DFT results

When tetragonal ordered CuIn₀.₅Al₀.₅Te₂ [I4̄, #82] is calculated with r²SCAN with spin–orbit coupling, the r2SCAN gap with SOC is 0.83 eV.